Calculated properties

| crystal | space group | case | theory | remark | result |
|---|---|---|---|---|---|
| the reaction NH3* → NH2* + H* on Mo(110) precovered with 2.3 (EtCp) per nm² | - | 1.75 nm² cell | r2SCAN+rVV10//rev-vdW-DF2 | the same calculation in rev-vdW-DF2 missed its lab check on clean surfaces' barriers; the clean surface's cell may differ in width | ΔETS relative to the clean surface (gas-phase reference for both) 0.42 eV |
| AlP (F-43m) with a substitutional carbon concentration of 1.5×10²¹ cm⁻³ (6.25% of the phosphorus sublattice) | - | periodic array of neutral dopants, at the undoped r2SCAN lattice, no spin-orbit coupling | r²SCAN | not checked against measurements | number of free holes contributed by each dopant atom 1 |
| N3Nb4 | #139 | vacancy-mediated Ni diffusion, on Nb's site, paired with a vacancy of Nb | PBEsol on r2SCAN geometries | not checked against measurements | binding energy of the solute–vacancy pair (positive values mean binding) 0.26 eV |
| neutral Re atom interacting with a neutral Os atom in vacuum | - | lowest electronic state found, head-on collision, by centre-of-mass energy | scalar-relativistic LDA | not checked against measurements | minimum approach distance at an energy of 300 eV 0.987 Å; minimum approach distance at an energy of 1000 eV 0.763 Å; minimum approach distance at an energy of 3000 eV 0.581 Å |
| bare monoclinic HfO2(001) | - | O atom (bonded to C; 3.7 Å above the adsorbate-free surface's top heavy atom) of intact adsorbed Mo(CO)6, coverage 0.95 per nm² | r2SCAN ΔSCF on r2SCAN+rVV10 geometries | its lab check passed, but had no case like this; the surface is metastable, as it has a lower form; a bond of the surface opens | O 1s core ionization energy (relative to the vacuum level of the surface with no adsorbate, calibrated using one experimental peak) 538.90 eV; O 1s chemical shift referenced to the substrate's own O 1s line 2.85 eV; initial-state term of ΔEB(O 1s) relative to the substrate line 2.09 eV; final-state (screening) contribution to the O 1s binding energy shift from the substrate line 0.76 eV |
| hydroxylated bixbyite Y2O3(111), with 3.1 bridging OH per nm² | - | F atom (in C5HF6O2; bonded to C; one of 6 alike) of reacted hexafluoroacetylacetone (enol) (split into C5HF6O2 (on Y) and H (on O)), coverage 0.52 per nm² | HSE06 ΔSCF on r2SCAN+rVV10 geometries | its lab check passed, but had no case like this; other products may be lower | F 1s core ionization energy (relative to the vacuum level of the surface with no adsorbate, calibrated using one experimental peak) 693.00 eV |
| Si–O bond cleavage in Si(OSiH3)2(OH)-OH (a cluster model of SiO2) by H3PO4 together with H3O⁺ in aqueous solution | - | 3 further explicit waters, etchant at 1 mol/L, its parts already together, associative path | PBE0-D3(BJ)/SMD//B3LYP-D4 | this method missed its lab check | activation free energy at 25 °C (largest rise from the reactants or any earlier minimum) 72.7 kJ mol⁻¹; log10 of the pseudo-first-order Eyring rate constant per bond in s⁻¹ at 25 °C and 1 mol/L preassociated etchant 0.1 |
| gas-phase formation of Pt(NH2NH)F5 and HF from PtF6 and N2H4 by protonolysis | - | - | PW6B95-D3(BJ)//ωB97X-D3(BJ) | the same calculation in ωB97M-V missed its lab check on transition metals' reaction enthalpies; a species has a lower, rearranged form; strong spin-orbit coupling is left out | molar reaction enthalpy ΔrH at T = 298 K -331.1 kJ mol⁻¹ |
| amorphous gallium-zinc oxide (2:1 Ga:Zn) | - | H atom (of a hydroxyl; nearest O at 0.969 and 2.23 Å; its O has Ga at 1.88 Å (which has 5 O), Zn at 2.01 Å (3 O)) at interstitial H (charge -1; as a hydroxyl; nearest metals Ga at 2.4 Å, Zn at 2.5 Å, Zn at 3.1 Å, Ga at 3.1 Å and Zn at 3.2 Å) | r²SCAN | such values missed their lab check, which had only other elements; a learned potential made the glass; it may ionize in a larger cell; metals trap two of the electrons | ²H QCC (C_Q) 0.288 MHz; EFG tensor asymmetry 0.06 |
| the aqueous reaction H2O + H16GeOSi9 (SMILES [OH][Ge]12[SiH2][SiH]3[SiH2][SiH]([SiH2][SiH]([SiH2]3)[SiH2]1)[SiH2]2) → H18GeO2Si9 (SMILES [OH][Ge]1([OH])[SiH2][SiH]2[SiH2][SiH]([SiH3])[SiH2][SiH]([SiH2]2)[SiH2]1) | - | undissociated molecules at 1 mol/L in pure water, no explicit solvent | r2SCAN-D4/SMD//B3LYP-D4 | checked against only a few measurements | ΔrG(25 °C) 14.4 kJ mol⁻¹ |
| theta-alumina | - | complex of a vacancy on the Al sublattice and a Hf-for-Al substitution, in its lowest form at each charge | DD-r2SCAN | the spin is unsure; the supercell may bias an open shell's anisotropy; not checked against measurements | algebraically smallest eigenvalue of Pij, the elastic dipole tensor, in the 0 charge state (positive if the crystal expands) -3.4 eV; intermediate eigenvalue of the elastic dipole tensor in charge state 0 (positive for lattice expansion) 4.9 eV; highest principal component of the elastic dipole tensor, P_max (charge state 0, positive for expansion of the host) 20.5 eV |
| niobium nitride | #187 | vacancy-mediated Rh diffusion, on Nb's site, paired with a vacancy of Nb | optB86b-vdW on r2SCAN geometries | the same calculation in r2SCAN missed its lab check | Q at fixed vacancy concentration 2.11 eV |
| zircon-type ZrSiO4 | - | complex of H in an interstitial position and a vacancy on the O sublattice, charge -3, C1 symmetry, local vibrational mode: the 2nd highest of 3 | RPBE at r2SCAN's lattice | - | vibrational frequency in the harmonic approximation 1225 cm⁻¹ |
| SiO2(101) (α-cristobalite, 4.9 single silanols/nm²) | - | reaction O-Si(SiCl3)Cl2* + glycol → O-Si(SiCl3)Cl(OCH2CH2OH)* + HCl (co-reactant's ligand exchange; following O-H* + Si2Cl6 → O-Si(SiCl3)Cl2* + HCl; the grafted Si is bonded to one O of the surface; SiCl3 = trichlorosilyl), 1.63 nm² cell | HSE06-D3(BJ)//r2SCAN+rVV10 | - | E_LUMO − E_vac of the slab after reaction, with any gaseous byproduct removed -1.18 eV |
| oxygen at the Σ3 (111) coherent twin boundary with a [1-10] tilt axis in fcc iridium | - | substituting for Ir, 3.12 solute atoms per nm² | PBEsol + spin-orbit coupling + Landauer transport | the same calculation in r2SCAN missed its lab check on pure metals' clean boundaries; may not be converged | change in specific resistance relative to the clean grain boundary 0.293 fΩ m²; AR 0.431 fΩ m²; mean reflection coefficient for electrons 43.9 %; Landauer conductance per unit area 1.019 ×10¹⁵ S/m² |
| gas-phase formation of TaH4Br and HBr from TaH3Br2 and H2 by protonolysis | - | - | collision-limit rate theory on ωB97M-V//ωB97X-D3(BJ) | this method missed its lab check on rates; no saddle was found, and the real rate may be far lower | base-10 logarithm of an upper limit to the limiting high-pressure rate constant k∞ in cm³ molecule⁻¹ s⁻¹ at 100 °C -34.1; base-10 logarithm of an upper limit to the limiting high-pressure rate constant k∞ in cm³ molecule⁻¹ s⁻¹ at 200 °C -28.5; base-10 logarithm of an upper limit to the limiting high-pressure rate constant k∞ in cm³ molecule⁻¹ s⁻¹ at 300 °C -24.9; base-10 logarithm of an upper limit to the limiting high-pressure rate constant k∞ in cm³ molecule⁻¹ s⁻¹ at 400 °C -22.3 |
| bare (0001)-oriented titanium surface | - | surface Ti atom (bonded to 9 Ti, and to O and C of the adsorbate; level with the adsorbate-free surface's top heavy atom; one of 3 alike) beside reacted acetic acid (split into C2H3O (on Ti) and OH (on Ti)), coverage 0.84 per nm² | RPBE ΔSCF on r2SCAN+rVV10 geometries | its lab check passed, but had no case like this; other products may be lower | Ti 2p3/2 BE (vs. EF, one-point calibration to experiment) 453.74 eV; Ti 2p3/2 chemical shift referenced to the substrate's own Ti 2p3/2 line 0.00 eV |
| bare W(110) | - | C atom (bonded to 3 H and C; one of 4 alike) of intact adsorbed SiH3(NiPr2), coverage 0.88 per nm² | RPBE ΔSCF on r2SCAN+rVV10 geometries | its lab check passed, but had no case like this; partly dissociated, with a bond stretched by over 18%; at best metastable, as a reacted form is lower; the hole is probably overscreened in this small cell | C 1s BE (vs. EF, one-point calibration to experiment) 285.13 eV |
| amorphous Co50Ti50 | - | melt-quenched, begun with parallel moments | r2SCAN on PBEsol geometries | this functional tends to overestimate metals' moments; a learned potential made the glass | D(EF) 0.80 states/(eV atom) |
| boron nitride | #186 | wurtzite structure, in tension along [2-1-10], other stresses relaxed | r²SCAN | - | volume strain εV in tension at ε = 15% 12.1 % |
| Re diffusion along the Σ5 (310)[001] symmetric tilt grain boundary in fcc Rh | - | - | r²SCAN | this method missed its lab check; not relaxed in its magnetic state | segregation energy referenced to the solute's lowest-energy site in bulk Rh (negative values favor segregation) -0.20 eV |
| gaseous Ag(CO) | - | name: carbonylsilver | binary-encounter-Bethe (BEB) theory on G0W0 levels//ωB97X-D3(BJ) | not checked against measurements | maximum total EI cross section 9.18 Å²; position of the maximum in the electron ionisation cross-section 81 eV |
| Nb | Im-3m | free-standing 1.17 nm thick (110) film, 5 atomic layers, with 6.4 F atoms/nm² adsorbed in an ordered layer on the top face, 300 K, current along [001] | PBEsol on rescaled r2SCAN geometries | not checked against measurements | Sharvin conductance per width GSh/W at a Fermi-level offset of -0.2 eV 23.2 G₀/nm; Sharvin conductance per width GSh/W at a Fermi-level offset of -0.1 eV 21.9 G₀/nm; Sharvin conductance per width GSh/W at a Fermi-level offset of +0.1 eV 20.4 G₀/nm; Sharvin conductance per width GSh/W at a Fermi-level offset of +0.2 eV 19.1 G₀/nm |
| amorphous In-Zn oxide (In:Zn = 2:1) | - | O atom (bonded to 4 In at 2.08 to 2.22 Å), defect-free, quenched sample 6 | HSE06 on r2SCAN geometries | such values missed their lab check; a learned potential made the glass | ¹⁷O quadrupole coupling constant (C_Q) 1.78 MHz |
| γ-InSe (R3m) with 2 at.% of the In sublattice occupied by Cd (3.4×10^20 cm^-3) | - | bulk layered crystal, periodic array of neutral dopants, site beside 3 Se and 1 In (in its layer's upper half, along z), at the undoped r2SCAN+rVV10 lattice, site symmetry 3m, no spin-orbit coupling | r2SCAN on r2SCAN+rVV10 geometries | the same calculation in HSE06 missed its lab check; another form is close in energy, and other methods may prefer it | calculated doping-induced band gap change between the host-like band edges -0.009 eV |
| titanium monosilicide | #62 | cleavage fracture on (011) planes, FeB-type structure, axes b < c < a, cut between atomic planes 0.62 Å apart, with Si outermost on both sides | PBEsol on rescaled r2SCAN geometries | not checked against measurements; may be of another magnetic state | relaxed cleavage energy (sum over both faces, 1×1 cell) 4.80 J/m²; sum of the unrelaxed surface energies of the two cleavage faces (γ1 + γ2) 4.93 J/m²; ideal cleavage strength (rigid separation, estimated at the opening where the r2SCAN stress peaks) 34.3 GPa |
| [Ni(C3H4N2)2(H2O)4]²⁺ + C3H4N2 ⇌ [Ni(C3H4N2)3(H2O)3]²⁺ + H2O in water | - | ligand, in any protonation state: imidazole | ωB97M-V/SMD//B3LYP-D4 with 12 explicit outer waters | this method missed its lab check; the method's mean absolute error on like measurements is 2.5 log units | common logarithm of the equilibrium binding constant at 25 °C 2.5; standard reaction Gibbs energy at 25 °C -14.5 kJ mol⁻¹ |
| (110) MgF2 surface | - | reaction Mg(SCH3)2* → Mg vacancy + Mg(SCH3)2(g) at a top Mg atom (originally bonded to 5 F), 1.58 nm² cell | r2SCAN+rVV10 | not checked against measurements; a state may be metastable | etch product desorption energy 4.85 eV |
| the reaction CH2CH2NCH2* → C2H4* + CH2N* on Al-terminated Ni2Al3(10-11) | - | - | optB88-vdW//rev-vdW-DF2 | the same calculation in rev-vdW-DF2 missed its lab check | activation energy (Ea) relative to the adsorbed reactant state 0.89 eV |
| Si2H6 adsorbed on Ru/Si-terminated CsCl-type RuSi(110) precovered with 6.2 CO per nm² | - | 0.97 nm² cell | RPBE//rev-vdW-DF2 | the same calculation in rev-vdW-DF2 missed its lab check on clean surfaces; an adsorbate has partly split; an adsorbed state may be short-lived; it may split as it lands | binding energy to the surface (negative if bound) 0.90 eV; ΔΔE_ads vs. clean surface (positive = weaker binding) 2.67 eV |
| beta-gallium oxide | - | complex of a vacancy on the O sublattice and a Li-for-Ga substitution, charge -1, spin 1/2, on the O site with 3 Ga at a mean 1.91 Å and the Ga site with 6 O at a mean 2.00 Å, about C1 symmetry, nucleus: O with 3 Ga at 1.84 to 1.95 Å, 3.53 Å from the atom with the most spin | HSE06 | this charge is never the stable one | ¹⁷O isotropic hyperfine coupling constant -13.2 MHz; anisotropic ¹⁷O hyperfine coupling constant b (A∥ = a + 2b) -2.33 MHz; ¹⁷O quadrupole coupling constant 5.82 MHz; asymmetry parameter of the electric-field-gradient (EFG) tensor 0.34; net unpaired spin inside the atomic Voronoi polyhedron 0.018 electrons; Ns↑ − Ns↓ in the atom's PAW sphere 0.002 electrons |
| a-SiBCN containing 8 at.% H (Si28B24N54C8H10 cell) | - | reaction Si-N + CH3OH → Si-OCH3 + H-N of one molecule with one Si-N bond, at one 1.79 Å bond picked as typical, with the attacked Si bonded to 4 N, and the leaving N to 3 Si at angles of 114° and 132° to the bond | r2SCAN+rVV10 | barely checked against measurements; the glass is a bond-switching model; other bonds change too; this glass's gap and easiest reactions may be those of defects; probably about 0.2 eV too low, to judge by coupled cluster on molecules; the attacked bond doesn't fully break | saddle-point energy (isolated molecule + pristine glass taken as zero) 2.82 eV; barrier to reaction from the molecule's energetically most favourable state beside the bond 3.55 eV |